Computed values

compound & space group & case & theory & remark & result \\
\hline
Ba$_2$PaP$_3$ & C2/m & - & DFT-r2SCAN & - & net spin moment 0.00 μ_B/atom \\
Zr$_8$MnCu & P$\bar{3}$m1 & - & DFT-r2SCAN & - & bulk modulus 87 GPa \\
Ca23ZnZr4O32 & Amm2 & - & r²SCAN0 & - & volume per atom 14.2 Å³/atom \\
α-Ga$_4$GeO$_8$ & - & - & r²SCAN+rVV10 & - & shear elastic modulus 82 GPa; Young's modulus (Y) 214 GPa \\
Bi$_5$Ga$_2$O$_{12}$ & C2/m & (100) surface plane & DFT-r2SCAN & - & adsorption energy of the undissociated NH$_3$ molecule with the r²SCAN meta-GGA -0.53 eV \\
TmPdGa$_5$ & P4/mmm & (112) surface plane & DFT-r2SCAN & on (112), nearest to Ga and Tm & kinetic barrier to dissociation of surface-bound H$_2$S with the r2SCAN meta-GGA 0.35 eV; transition-state energy E$_{TS}$ for dissociative adsorption of H$_2$S (r²SCAN) -0.279 eV \\
InTaS$_2$ & P$\bar{6}$m2 & - & r²SCAN+rVV10 & - & E$_{form}$ -1.02 eV per atom \\
Li$_4$Mn$_3$Ti$_5$O$_{16}$ & Pm & - & r²SCAN+U & - & volume per atom 10.7 Å³/atom \\
gaspéite (nickelous carbonate) & - & - & DFT-r2SCAN & - & net spin moment 0.00 μ_B/atom \\
NbRhP & Pnma & - & DFT-r2SCAN & - & volumetric mass density 8.85 g/cm^3; E$_{hull}$ (compound itself excluded from the hull) -59 meV atom⁻¹; energy of cohesion 6.05 eV per atom; DOS at the Fermi level 0.59 per eV per atom \\
Sr$_3$LaZnRuO$_8$ & Amm2 & - & DFT-HSE06 & - & calculated smallest direct gap 2.64 eV \\
Mn$_3$FeGe$_2$ & Ibam & (010) surface plane & RPBE & on (010), next to Mn & RPBE dissociative adsorption energy of H$_2$ (adjacent fragments) 0.72 eV \\
CdGa4Sb4S & Cm & - & DFT-HSE06 & - & calculated smallest direct gap 0.83 eV; calculated energy gap including spin-orbit interaction 0.69 eV \\
NaFeO$_2$ (sodium ferrite) & Pna2$_1$ & - & r²SCAN+U & - & bulk modulus 77 GPa \\
Ca$_2$Pt$_6$B & Fm$\bar{3}$m & - & DFT-r2SCAN & - & volumetric mass density 14.64 g/cm^3; energy of cohesion 5.74 eV per atom; DOS at the Fermi level 0.45 per eV per atom \\
GeSb$_4$Te$_6$S & P$\bar{3}$m1 & - & HSE06+D3 & - & E$_{form}$ -0.14 eV per atom \\
Li$_5$MgPb$_3$ & P3m1 & - & DFT-r2SCAN & - & net spin moment 0.00 μ_B/atom \\
Ca2CdSb2 & Pnma & - & r²SCAN+rVV10 & - & shear elastic modulus 26 GPa; Young's modulus (Y) 63 GPa \\
α-bismuth tin oxide & Cc & - & DFT-r2SCAN & no self-trapped carrier was found & self-trapping energy of the electron polaron 0.00 eV \\
ThRu$_2$Si$_2$ & I4/mmm & (001) surface plane & DFT-r2SCAN & - & γ$_{surf}$ 1.65 J/m^2 \\
Bi$_{24}$MoSb$_7$Te$_{48}$ & Cm & - & r²SCAN+rVV10 & - & bulk modulus 26 GPa \\
CsTaI$_6$ & C2/c & - & r²SCAN+rVV10 & - & bulk modulus 14 GPa \\
BaAl$_5$ & P6/mmm & (10$\bar{1}$1) surface plane & r²SCAN+rVV10 & - & γ$_{surf}$ 0.98 J/m^2 \\
BaIn4Te7 & Pmn21 & - & the study of doping limits (r²SCAN+rVV10, against HSE06's band edges) & - & n-type doping limit below the CBM 0.45 eV \\
Ga31TcSb8As24 & R3m & - & r²SCAN+rVV10 & - & volumetric mass density 5.46 g/cm^3; E$_{hull}$ (compound itself excluded from the hull) 62 meV atom⁻¹; energy of cohesion 3.39 eV per atom \\
Mn5GeSi2 & Amm2 & - & r²SCAN+rVV10 & - & net spin moment 1.78 μ_B/atom \\
CaMo$_5$O$_8$ & P2$_1$/c & neutral Mo vacancy, Mo-rich & DFT-r2SCAN & - & E$_{form}$ 2.74 eV \\
ZnHfN$_2$ & P3m1 & - & DD-r²SCANH with spin-orbit coupling & - & DD-r²SCANH E$_g$(min. direct) − E$_g$(fundamental) 0.42 eV \\
Zr$_6$O$_2$N & P$\bar{3}$1m & - & DFT-r2SCAN & - & shear elastic modulus 84 GPa; Young's modulus (Y) 217 GPa \\
TiZn$_2$Ge & P4/mmm & (001) surface plane & DFT-PBEsol & - & γ$_{surf}$ 1.24 J/m^2 \\
Sr$_3$Ga$_2$O$_6$ & I4/mmm & - & DFT-r2SCAN & - & net spin moment 0.00 μ_B/atom \\
Ag2ZnGeTe2Se2 & C2 & - & the study of doping limits (r²SCAN+rVV10, against HSE06's band edges) & - & n-type doping limit below the CBM 0.30 eV; p-type dopability limit above the valence band edge -0.09 eV \\